crystal	space group	case	method	remark	migration barrier for interstitial Cu along the easiest path [eV]
Mg3VO4	P2/c	-	r²SCAN+U (on a learned potential's structures, which DFT didn't relax again where its forces were small, with any size correction from that potential's own relaxations)	here with no correction for the supercell's size	0.36
Ba₂TbSbO₆	Fm3̄m	-	r²SCAN (on a learned potential's structures, which DFT didn't relax again where its forces were small, with any size correction from that potential's own relaxations)	-	1.375
clinoenstatite-type MgGeO₃	-	-	r²SCAN (on a learned potential's structures, which DFT didn't relax again where its forces were small, with any size correction from that potential's own relaxations)	-	1.335
2H-BaNiO₃	-	-	r²SCAN+U (on a learned potential's structures, which DFT didn't relax again where its forces were small, with any size correction from that potential's own relaxations)	here with no correction for the supercell's size	0.911
ZrGeO₄	I4₁/a	-	r²SCAN (on a learned potential's structures, which DFT didn't relax again where its forces were small, with any size correction from that potential's own relaxations)	-	0.68
Ca₂BiScO₆ (calcium bismuth scandium oxide)	P2₁/c	-	r²SCAN (on a learned potential's structures, which DFT didn't relax again where its forces were small, with any size correction from that potential's own relaxations)	-	0.554
TbScO₃ (terbium scandium oxide)	Pnma	-	r²SCAN (on a learned potential's structures, which DFT didn't relax again where its forces were small, with any size correction from that potential's own relaxations)	-	0.402
spinel Mg₂GeO₄	-	-	r²SCAN (on a learned potential's structures, which DFT didn't relax again where its forces were small, with any size correction from that potential's own relaxations)	-	0.209
Ba₃Sc₂O₆ (barium scandium oxide)	I4/mmm	ion: Cu, by: interstitial, directions: 1	r²SCAN (on a learned potential's structures, which DFT didn't relax again where its forces were small, with any size correction from that potential's own relaxations)	-	0.231
double perovskite Ba2MgWO6	Fm-3m	ion: Cu, by: interstitial, directions: 1	r²SCAN (on a learned potential's structures, which DFT didn't relax again where its forces were small, with any size correction from that potential's own relaxations)	-	0.281
Al₂Ge₂O₇	C2/c	-	r²SCAN (on a learned potential's structures, which DFT didn't relax again where its forces were small, with any size correction from that potential's own relaxations)	-	0.34
double perovskite LiBa₂ReO₆	Fm3̄m	-	r²SCAN (on a learned potential's structures, which DFT didn't relax again where its forces were small, with any size correction from that potential's own relaxations)	-	1.356
alumotantite (AlTaO₄)	-	-	r²SCAN (on a learned potential's structures, which DFT didn't relax again where its forces were small, with any size correction from that potential's own relaxations)	-	1.146
MnFeSiO₄	Pnma	-	r²SCAN+U (on a learned potential's structures, which DFT didn't relax again where its forces were small, with any size correction from that potential's own relaxations)	-	1.276